Calculated properties

Q: What does DFT-HSE06 give for monoclinic CsTaSb2O8 (space group C2/m)?
A: The mean atomic volume is 20.6 Å3/atom.

Task: estimate the SevenNet-0 (machine-learned potential) result for tetragonal Sr2Pd4ZnSi3 (space group P-4m2).
Answer: mean atomic volume 19.1 Å3/atom

Task: estimate the DFT-HSE06 result for In4BP2As3 (space group R3m) (remark: doubtful: it includes the strain energy of another functional's geometry).
Answer: E_form -0.10 eV/atom

Task: estimate the optB88-vdW result for 1T-NbTe2 (uniaxial strain ∥ [11-20]: -1.6%).
Answer: average DOS within approximately ±0.2 eV of the Fermi level 0.701 states/eV per atom, mean magnitude of the group velocity on the Fermi surface 4.068 10⁵ m/s, strain energy 1.923 meV atom⁻¹ and uniaxial stress σ (positive in tension) -1.371 GPa

Task: estimate the MS-B86bl result for orthorhombic YSn3 (space group Cmcm) (at 2 GPa).
Answer: average DOS within approximately ±0.2 eV of the Fermi level 0.376 states/eV per atom

Q: What does rev-vdW-DF2 give for Y4Bi2Se9 (space group P-1)?
A: The orientationally averaged effective hole mass (harmonic average) is 0.756 m_0.

Q: What does DFT-PBEsol give for rhombohedral Na2AgTlF6 (space group R3) (at 7.5 GPa) (remark: doubtful)?
A: The orientationally averaged effective hole mass (harmonic average) is 8.436 m_0.

Task: estimate the DFT-PBEsol result for MoNi3Cu4 (space group P-4m2).
Answer: incompressibility 203 GPa

Task: estimate the DFT-r2SCAN result for tetragonal Rb2TeO4 (space group I4/mmm).
Answer: min. optical phonon freq. at Γ (imag. as negative) 99.19 1/cm

Q: What does MACE-MPA-0 (machine-learned potential) give for trigonal PdPtCoTe6 (space group P312) (remark: without LO-TO splitting)?
A: The highest phonon wavenumber at q = 0 (without LO–TO splitting) is 213 1/cm.

Task: estimate the DFT-HSE06 result for Tl2PbGe2Te4 (space group C2/m) (on the lattice of Cs2PbGe2Te4).
Answer: calculated bandgap energy 0.89 eV

Q: What does QSGW give for rhombohedral CaAl2ZrO6 (space group R32)?
A: The calculated direct band gap is 6.778 eV.

Task: estimate the DFT-HSE06 result for orthorhombic Hg3ZnTe4 (space group Amm2).
Answer: mean atomic volume 33.6 Å3/atom

Task: estimate the DFT-r2SCAN result for orthorhombic TaNi3AlGa (space group Pmmm).
Answer: lattice parameter a 2.854 Å, cell parameter along the b axis 5.643 Å, cell length c 9.341 Å, ρ 10.02 g/cm^3 and mean NN distance 2.491 Å

Task: estimate the MEAM (force field) result for hcp Ni (space group P63/mmc) (-2% biaxial strain in the (10-10) plane) (remark: without LO-TO splitting).
Answer: highest phonon wavenumber at q = 0 (without LO–TO splitting) 336 1/cm

Q: What does DFT-PBEsol give for cubic CuHf (space group Pm-3m)?
A: The average DOS within approximately ±0.2 eV of the Fermi level is 1.431 states/eV per atom and the mean magnitude of the group velocity on the Fermi surface is 2.683 10⁵ m/s.

Task: estimate the AM05 result for tetragonal IrNi8 (space group I4/mmm).
Answer: calculated bandgap energy 0.00 eV

Task: estimate the DFT-PBEsol result for rhombohedral RbRuF6 (space group R-3m).
Answer: incompressibility 17 GPa

Task: estimate the GW (G₀W₀@r2SCAN) result for rhombohedral InGaSSe (space group R3m) (-0.8% (0001) biaxial strain).
Answer: calculated direct band gap 1.982 eV

Q: What does DFT-PBEsol give for hexagonal SrLiP (space group P6_3/mmc)?
A: The lattice parameter a is 4.345 Å, the cell length c is 7.915 Å, the ρ is 3.222 g/cm^3 and the mean NN distance is 2.737 Å.

Q: What does DFT-PBEsol give for tetragonal MgZr4In5 (space group P4/mmm)?
A: The average DOS within approximately ±0.2 eV of the Fermi level is 0.580 states/eV per atom.

Task: estimate the DFT-PBEsol result for Ag2Ga2STe3 (space group P1) (P1 order with 67% unlike pairs).
Answer: mean atomic volume 27.3 Å3/atom

Q: What does DFT-r2SCAN give for La4IrO7 (space group C2/m)?
A: The lattice parameter a is 13.58 Å, the cell parameter along the b axis is 3.948 Å, the cell length c is 9.486 Å, the ρ is 7.668 g/cm^3, the mean NN distance is 2.224 Å and the conventional-cell β is 132.9 °.

Q: What does DFT-PBEsol give for orthorhombic Be2HgSSe2 (space group Cmc2_1)?
A: The θD from the mean sound velocity is 311.2 K.

Q: What does DFT-PBEsol give for orthorhombic Sr2PdAuIn4 (space group Amm2)?
A: The average DOS within approximately ±0.2 eV of the Fermi level is 0.421 states/eV per atom.

Q: What does DFT-PBEsol give for trigonal Cr6O (space group P-31m)?
A: The E_form is -0.14 eV/atom.

Task: estimate the r2SCAN+SOC result for In3Ag2Co2Sb3 (space group P3m1) (-3.6% uniaxial strain along [1-100]).
Answer: mean atomic volume 21.1 Å3/atom

Q: What does r2SCAN+D3(BJ) give for beta-TeO2?
A: The orientationally averaged effective hole mass (harmonic average) is 0.902 m_0.

Q: What does MS2 give for tetragonal PtNi2Si6 (space group I4/mmm)?
A: The average DOS within approximately ±0.2 eV of the Fermi level is 0.286 states/eV per atom.

Q: What does SevenNet-0 (machine-learned potential) give for rhombohedral Zn3InGaSe6 (space group R3)?
A: The single-crystal elastic constant C44 is 15.47 GPa, the νH is 0.290, the longitudinal wave velocity of the polycrystalline aggregate is 3.395 km/s, the vt (polycrystal) is 1.847 km/s and the θD from the mean sound velocity is 207.8 K.

Q: What does SevenNet-0 (machine-learned potential) give for Ti2FeCoSb2 (space group R3m)?
A: The E_form is -0.59 eV/atom.

Task: estimate the PBE0-1/3 result for triclinic C2H6N10S2 (space group P-1) (+1% (001) biaxial strain).
Answer: calculated bandgap energy 4.79 eV